Calculated properties

| formula | theory | Hf-I distance (reacting bond in the first reactant) [Å] | Hf-I Mayer bond order (reacting bond in the first reactant) | Hirshfeld charge on the Hf in the first reactant [e] | Si-H distance (reacting bond in the second reactant) [Å] | Si-H Mayer bond order (reacting bond in the second reactant) | Hirshfeld charge on the Si in the second reactant [e] |
|---|---|---|---|---|---|---|---|
| exchange reaction HfH2I2(g) + SiH4(g) → HfH3I(g) + SiH3I(g) | ωB97X-D3(BJ) | 2.65 | 1.20 | 0.55 | 1.48 | 0.96 | 0.29 |